{"compound": "F1 O4 Ru1 Y2", "space_group": "I4/m", "method": "r²SCAN", "energy of formation [eV/atom]": -3.05}